1. Co(0001) (clean surface), reaction C4H7O* + H2 → butanal + H* at a full inhibitor layer of butanal (bound by butanal → C4H7O* + ½ H2; 6.1 per nm²), slab cell with a surface area of 1.47 nm²: rev-vdW-DF2//r²SCAN+rVV10 (remark: r2SCAN+rVV10 missed its lab check on layers' densities and losses; a higher saddle may lie on the way; the reference surface relaxed to a lower form; the surface rearranged as it relaxed) transition-state energy relative to the separated reactants 0.08 eV
2. amorphous HfO2 with 6.7 OH per nm², Si2H6 adsorbed, 1.19 nm² cell: transition-state theory on r²SCAN+rVV10 (remark: not checked against measurements; one patch of a glass that a learned potential made) Arrhenius activation energy Ea,des for desorption of the intact molecule, T = 250 °C 0.49 eV, log10 of the prefactor of molecular desorption in s⁻¹ at 250 °C 15.2, log10 of the first-order rate constant for molecular desorption in s⁻¹ at 150 °C 9.3, log10 of the first-order rate constant for molecular desorption in s⁻¹ at 250 °C 10.4, log10 of the first-order rate constant for molecular desorption in s⁻¹ at 350 °C 11.2, log10 of the first-order rate constant for molecular desorption in s⁻¹ at 450 °C 11.7
3. amorphous Ta2O5 with 4.7 OH per nm², tricarbonyl(trimethylenemethane)ruthenium adsorbed on a full inhibitor layer of butylphosphonic acid (bound by BuPO3H2 + OH* → PC4H10O3* + H2O; 4.7 per nm²), less one molecule per cell,, 1.27 nm² cell: transition-state theory on r²SCAN+rVV10 (remark: not checked against measurements; one patch of a glass that a learned potential made; the reference layer relaxed to a lower form; the slab has a lower form; with estimated vibrations) Arrhenius activation energy Ea,des for desorption of the intact molecule, T = 250 °C 0.55 eV, log10 of the prefactor of molecular desorption in s⁻¹ at 250 °C 17.6, log10 of the first-order rate constant for molecular desorption in s⁻¹ at 150 °C 10.9, log10 of the first-order rate constant for molecular desorption in s⁻¹ at 250 °C 12.2, log10 of the first-order rate constant for molecular desorption in s⁻¹ at 350 °C 13.1
4. a-SiO₂ with an OH site density of 4.1 sites/nm², HfCl4 adsorbed on a full inhibitor layer of benzoic acid (bound by PhCOOH + OH* → C7H5O2* + H2O; 3.4 per nm²), slab cell with a surface area of 1.45 nm²: transition-state theory on rev-vdW-DF2//r²SCAN+rVV10 (remark: not checked against measurements; one patch of a glass that a learned potential made; the slab has a lower form; with estimated vibrations) Arrhenius activation energy Ea,des for desorption of the intact molecule, T = 250 °C 0.78 eV, log10 of the first-order rate constant for molecular desorption in s⁻¹ at 150 °C 8.7, log10 of the first-order rate constant for molecular desorption in s⁻¹ at 250 °C 10.5, log10 of the first-order rate constant for molecular desorption in s⁻¹ at 350 °C 11.7
5. bare TiN(100), reaction CoCp2 → C10H9Co* + H* (by C-H scission, with the H going to the surface's N; CoCp2 = bis(cyclopentadienyl)cobalt), 1.16 nm² cell: r²SCAN+rVV10 (remark: this method missed its lab check on barriers) energy barrier with respect to the adsorbed state 1.21 eV, transition-state energy relative to the separated reactants 0.23 eV
6. W(110) (clean surface), HfCl4 adsorbed on a full inhibitor layer of FC6H4NH2 (bound by FC6H4NH2 → C6H5NF* + ½ H2; 2.7 per nm²), less one molecule per cell,, slab cell with a surface area of 1.48 nm²: rev-vdW-DF2//r²SCAN+rVV10 (remark: not checked against measurements) molecular adsorption energy (negative if bound) -1.63 eV
7. bare Cu(111), reaction Ru(tmm)(CO)3 → Ru(tmm)(CO)2* + CO* (Ru(tmm)(CO)3 = tricarbonyl(trimethylenemethane)ruthenium) at a full inhibitor layer of 1,3-dimethylimidazol-2-ylidene (bound by IMe → C5H7N2* + ½ H2; 3.4 per nm²), less one molecule per cell,, 1.48 nm² cell, gas at 10 Pa: transition-state theory on optB88-vdW//r²SCAN+rVV10 (remark: not checked against measurements; the inhibitors move aside, over an unknown barrier; with estimated vibrations) log10 of the surface reaction rate constant relative to the adsorbed state, k in s⁻¹, T = 250 °C -1.6, log10(k_−1/s⁻¹) for the reverse step at 250 °C 5.3, log₁₀ of the forward reaction rate per surface site (s⁻¹) at 250 °C, back reaction ignored -9.6
8. amorphous WO₃ with 4.1 OH per nm² (a model of tungsten's native oxide) on which MoOF₄ has reacted with a surface O-H* to give O-MoOF₃* and HF, reaction MoOF3* + H2 → MoHF3(OH)*, slab cell with a surface area of 1.46 nm²: rev-vdW-DF2//r²SCAN+rVV10 (remark: not checked against measurements; one patch of a glass that a learned potential made; the precursor's own reaction is doubtful) reaction energy from the separated reactants to the adsorbed products, with the surface annealed 0.94 eV
9. clean CoSi₂(111) surface with Si-Co-Si trilayer termination, reaction aniline → NHPh* + H* (by N-H scission), slab cell with a surface area of 1.10 nm²: r²SCAN+rVV10 (remark: this method missed its lab check on barriers) energy barrier with respect to the adsorbed state 0.99 eV, transition-state energy relative to the separated reactants -0.31 eV
10. Ru(0001) (clean surface), reaction [C12H28NSi]* + HfCl4 → Cl* + [C12H28NSi]HfCl3* at a full inhibitor layer of (dimethylamino)dimethyl(octyl)silane (bound by SiMe2(nOct)(NMe2) → SiC12H28N* + ½ H2; 1.9 per nm²), less one molecule per cell,, slab cell with a surface area of 1.57 nm²: optB88-vdW//r²SCAN+rVV10 (remark: not checked against measurements; the reference layer relaxed to a lower form) ΔEr for forming the adsorbed products from the non-interacting reactants -0.33 eV
11. Si(110) slab with one H adsorbed on each Si atom of the top layer, MoOCl4 adsorbed, slab cell with a surface area of 1.25 nm²: optB88-vdW//r²SCAN+rVV10 (remark: not checked against measurements; an electron probably moves on adsorption) molecular adsorption energy (negative if bound) -0.78 eV
12. wurtzite CoO(0001) with 5.7 bridging OH per nm² (a model of cobalt's native oxide), reaction O-H* + Hf(NMe2)4 → O-Hf(NMe2)3* + HNMe2 (Hf(NMe2)4 = tetrakis(dimethylamido)hafnium) at a full inhibitor layer of butylphosphonic acid (bound by BuPO3H2 → PC4H10O3* + H*; 2.8 per nm²), less one molecule per cell,, 1.40 nm² cell, gas at 10 Pa: transition-state theory on optB88-vdW//r²SCAN+rVV10 (remark: not checked against measurements; a product has no bond to the surface, and might desorb; from a constrained structure, not a true saddle; the true top may be higher; this method nearly closes the oxide's gap; with estimated vibrations) log10(k_−1/s⁻¹) for the reverse step at 250 °C 3.9
13. Mo(110) (clean surface), reaction Al(iBu)3 → Al(iBu)2* + iBu* (Al(iBu)3 = triisobutylaluminium) at a full inhibitor layer of butanethiol (bound by BuSH → C4H9S* + ½ H2; 5.9 per nm²), slab cell with a surface area of 1.54 nm²: rev-vdW-DF2//r²SCAN+rVV10 (remark: not checked against measurements; a surface atom is drawn up, over an unknown barrier; from a constrained structure, not a true saddle; its electronic state is in doubt; the inhibitors move aside, over an unknown barrier) transition-state energy relative to the separated reactants 7.89 eV, energy barrier with respect to the adsorbed state 8.51 eV, shift of the transition-state energy by the inhibitor, inhibited less uninhibited surface, each at its best site 10.42 eV
14. amorphous Al2O3 with 7.2 OH per nm², reaction C6H12BO3* + H* → C6H13BO3 at a full inhibitor layer of pinacolborane (bound by HBpin + H* → BC6H12O2* + H2; 2.7 per nm²), 1.11 nm² cell: r²SCAN+rVV10 (remark: one patch of a glass that a learned potential made; the slab has a lower form) Bader charge on the reacting Al atom in the transition state 2.59 e, Bader charge on the reacting H atom in the transition state 0.67 e
15. amorphous Si3N4 with 4.3 NH2 and 4.3 NH per nm², HfCl4 adsorbed on a full inhibitor layer of octylphosphonic acid (bound by OctPO3H2 + NH2* → PC8H18O3* + NH3; 4.3 per nm²), less one molecule per cell,, 1.16 nm² cell: HSE06-D3(BJ)//r²SCAN+rVV10 (remark: not checked against measurements; one patch of a glass that a learned potential made; the reference layer relaxed to a lower form; the slab has a lower form) molecular adsorption energy (negative if bound) -0.42 eV
16. Rh(111) (clean surface), reaction [C4H9S]* + Ru(EtCp)2 → EtCp* + [C4H9S]Ru(EtCp) (Ru(EtCp)2 = bis(ethylcyclopentadienyl)ruthenium) at a full inhibitor layer of butanethiol (bound by BuSH → C4H9S* + ½ H2; 7.0 per nm²), less one molecule per cell,, 0.99 nm² surface unit cell, gas-phase pressure of 10 Pa: transition-state theory on rev-vdW-DF2//r²SCAN+rVV10 (remark: not checked against measurements; an inhibitor lifts off the surface, over an unknown barrier; from a constrained structure, not a true saddle; its electronic state is in doubt; r2SCAN+rVV10's magnetism here may be an artefact; the final products' energy is unknown; the reference layer relaxed to a lower form; with estimated vibrations) log10(net TOF / s⁻¹) at 150 °C, without competing reactions -79.7, log10(net TOF / s⁻¹) at 250 °C, without competing reactions -64.7, log10(net TOF / s⁻¹) at 350 °C, without competing reactions -54.5
17. bare Pt(111), reaction Ru(tmm)(CO)3 → C7H5O3Ru* + H* (by C-H scission; Ru(tmm)(CO)3 = tricarbonyl(trimethylenemethane)ruthenium) at a full inhibitor layer of 3-hexyne (bound by hexyne → C6H9* + ½ H2; 3.0 per nm²), 1.67 nm² cell, gas at 10 Pa: transition-state theory on rev-vdW-DF2//r²SCAN+rVV10 (remark: not checked against measurements; an unconfirmed saddle; assumes that the H is carried off; with estimated vibrations) log10(net TOF / s⁻¹) at 150 °C, without competing reactions -29.5, log10(net TOF / s⁻¹) at 250 °C, without competing reactions -24.2, log10(net TOF / s⁻¹) at 350 °C, without competing reactions -20.6
18. Si0.5Ge0.5(100)-(2×1), with one H on each dimer atom, reaction Si-H* + RuCp2 → Si-Ru(C5H5)* + CpH (with further changes of bonds; RuCp2 = bis(cyclopentadienyl)ruthenium), 1.22 nm² cell: r²SCAN+rVV10 (remark: not checked against measurements; one random arrangement of the alloy; the gaseous product is hardly bound there) ΔEr for forming the adsorbed products from the non-interacting reactants 1.02 eV
19. hydroxylated (0001) surface of wurtzite ZnO with 5.6 bridging OH groups per nm², reaction O-H* + Ru(EtCp)2 → O-Ru(EtCp)* + EtCpH (Ru(EtCp)2 = bis(ethylcyclopentadienyl)ruthenium) at a full inhibitor layer of (dimethylamino)trimethylsilane (bound by SiMe3(NMe2) + H* → SiC3H9* + C2H7N; 2.8 per nm²), less one molecule per cell,, slab cell with a surface area of 1.44 nm²: HSE06-D3(BJ)//r²SCAN+rVV10 (remark: not checked against measurements; the polar slab has an unscreened field) ΔEr for forming the adsorbed products from the non-interacting reactants 1.23 eV
20. (3 OH + 1 H₂O) per 4 top Ga atoms on GaN(0001), reaction O-H* + MoCl5 → O-MoCl4* + HCl, 1.05 nm² surface unit cell, gas-phase pressure of 10 Pa: transition-state theory on rev-vdW-DF2//r²SCAN+rVV10 (remark: this method missed its lab check on sticking probabilities; a higher saddle may lie on the way; a lower, reacted state exists; includes a surface proton's move; other bonds change too; the polar slab has an unscreened field; the slab has a lower form) log10(net TOF / s⁻¹) at 150 °C, without competing reactions -0.8, log10(net TOF / s⁻¹) at 250 °C, without competing reactions 1.6, log10(net TOF / s⁻¹) at 350 °C, without competing reactions 1.2, log10(net TOF / s⁻¹) at 450 °C, without competing reactions 0.6